Computed values

Formula & Symmetry & System & Theory & Remark & Formation energy [eV] \\
\hline
TaRuSi & Pnma & neutral Si vacancy, 24-atom cell, from the pure elements & hybrid DFT (HSE06) & doubtful: it includes the strain energy of another functional's geometry & 4.27 \\